We ran HSE on the (001) surface of Co8Al [I4/mmm] (7.0 Å film) (remark: doubtful: it includes the strain energy of another functional's geometry) and found that its surface energy σ is 1.75 J/m². When a tetragonal CaCu2Al2(100) slab [No. 139] (8.3 Å thick film) is calculated with HISS (remark: doubtful: it includes the strain energy of another functional's geometry), the surface energy σ is 1.05 J/m².